DFT results

Crystal	Space group	Theory	Elongation ratio of the Wulff shape	Wulff shape flatness	Fraction of the Wulff shape covered by the predominant {hkl} family [%]	⟨γ⟩_Wulff [J/m²]	E_f of a 5 nm nanoparticle [eV per atom]	Sphericity Ψ of the equilibrium particle shape
ZrTa2N	P4/nmm, #129	r2SCAN meta-GGA	1	1.13	31	2.276	-0.656	0.91
ZrPd6Cu	P4/mmm	r2SCAN meta-GGA	1.04	1	44	1.726	-0.268	0.96